Calculated properties

| Crystal | Space group | Method | Result |
|---|---|---|---|
| Ba3TiNb4O15 | P4bm | r2SCAN meta-GGA | calculated min. direct gap 3.21 eV |
| HgGaPaBr6 | P-31c | r²SCAN+rVV10 | calculated min. direct gap 0.82 eV; bandgap calculated with spin–orbit coupling (SOC) 0.68 eV |
| Cs₂Np₂(PO₄)F₇ | P2₁/c | HSE06 hybrid DFT | calculated min. direct gap 3.47 eV |
| C5H12MnN2O9 | P-1 | HSE06 hybrid DFT | calculated min. direct gap 3.74 eV |
| SiH₄Te | Amm2 | HSE06 hybrid DFT | calculated min. direct gap 3.28 eV; bandgap calculated with spin–orbit coupling (SOC) 3.22 eV; calculated lowest direct bandgap including spin-orbit interaction 3.24 eV |
| AgCuIn₂S₄ | I-42m | HSE06 hybrid DFT | calculated min. direct gap 1.08 eV; bandgap calculated with spin–orbit coupling (SOC) 1.07 eV; calculated lowest direct bandgap including spin-orbit interaction 1.07 eV |
| Rb₃ScCr₂Se₆ | C2/m | r²SCAN+rVV10 | calculated min. direct gap 1.56 eV |
| K₂YNb₆Cl₁₈ | R-3 | HSE06 hybrid DFT | calculated min. direct gap 0.90 eV |
| Na₄Pd₃O₈ | R-3m | HSE06 hybrid DFT | calculated min. direct gap 2.62 eV; bandgap calculated with spin–orbit coupling (SOC) 2.63 eV |
| KSb(PO₄)₂ | R-3 | HSE06 hybrid DFT | calculated min. direct gap 5.39 eV; bandgap calculated with spin–orbit coupling (SOC) 5.22 eV; calculated lowest direct bandgap including spin-orbit interaction 5.39 eV |
| Li2SrUCl8 | Cmmm | HSE06 hybrid DFT | calculated min. direct gap 3.30 eV |
| SrMnF₄ | Cmcm | HSE06 hybrid DFT | calculated min. direct gap 4.50 eV |
| Rb6AgCl5 | C2/m | HSE06 hybrid DFT | calculated min. direct gap 3.36 eV; bandgap calculated with spin–orbit coupling (SOC) 3.32 eV |
| C₁₃H₉N₃O₅ | P2₁ | r²SCAN+rVV10 | calculated min. direct gap 2.26 eV |
| Lu3Y13O24 | P1 | HSE06 hybrid DFT | calculated min. direct gap 5.54 eV; bandgap calculated with spin–orbit coupling (SOC) 5.51 eV; calculated lowest direct bandgap including spin-orbit interaction 5.51 eV |
| La[B(OH)₄](SO₄)·H₂O | P-1 | HSE06 hybrid DFT | calculated min. direct gap 7.83 eV; bandgap calculated with spin–orbit coupling (SOC) 7.71 eV |
| AgAuCl₆ | C2/m | HSE06 hybrid DFT | calculated min. direct gap 1.79 eV; bandgap calculated with spin–orbit coupling (SOC) 1.78 eV; calculated lowest direct bandgap including spin-orbit interaction 1.78 eV |
| NaBi₃V₂O₁₀ | P1 | HSE06 hybrid DFT | calculated min. direct gap 4.03 eV; bandgap calculated with spin–orbit coupling (SOC) 3.59 eV; calculated lowest direct bandgap including spin-orbit interaction 3.62 eV |
| Ca₈Ru₃N₈ | C2/m | HSE06 hybrid DFT | calculated min. direct gap 0.76 eV |
| La₂CoPdO₆ | P2₁/c | HSE06 hybrid DFT | calculated min. direct gap 2.28 eV |
| LaBiMn2O6 | Pmc21 | r²SCAN+U | calculated min. direct gap 0.21 eV; bandgap calculated with spin–orbit coupling (SOC) 0.15 eV |
| KRaUO₄ | I4mm | HSE06 hybrid DFT | calculated min. direct gap 3.72 eV |
| RhSi3P3 | P21 | HSE06 hybrid DFT | calculated min. direct gap 2.04 eV; bandgap calculated with spin–orbit coupling (SOC) 1.77 eV |
| CaSn2O5 | Cmcm | HSE06 hybrid DFT | calculated min. direct gap 3.30 eV; bandgap calculated with spin–orbit coupling (SOC) 3.24 eV; calculated lowest direct bandgap including spin-orbit interaction 3.30 eV |